Simulation summary

Crystal  Space group  Case  Functional  Remark  Result
delafossite LaCuO2  R-3m  +2% uniaxial strain along [11-20]  PBEsol  -  lowest optical phonon at the zone centre (negative if imaginary) 111.7 cm⁻¹
SiGe  P-6m2  -  r²SCAN  -  theoretical smallest direct gap 0.982 eV
Sc2MnNbO7  Cm  -  r²SCAN  doubtful  hole mass (harmonic mean over directions) 4.266 m_e
HgZn2CdSSe3  Cm, monoclinic  -  SevenNet-0 (machine-learned potential)  -  energy of formation -0.56 eV per atom